compound  space group  method  lattice parameter a [Å]  cell parameter along the c axis [Å]  measured
YB4  P4/mbm  revPBE+D3  7.031  3.976  a = 7.12, c = 4.04 Å (UB4 type)